According to DFT-r2SCAN, the oxygen vacancy with an added hydrogen atom near the interface of orthorhombic Hf₀.₅Zr₀.₅O₂(100) deposited on amorphous SiO₂ (at a depth of 5.9 Å in orthorhombic Hf₀.₅Zr₀.₅O₂, measured from interface 1) (remark: one site in one model; the same calculation in HSE06 missed its lab check) has a trap energy above the o-Hf₀.₅Zr₀.₅O₂ valence band maximum, +1/-1 transition of 4.05 eV.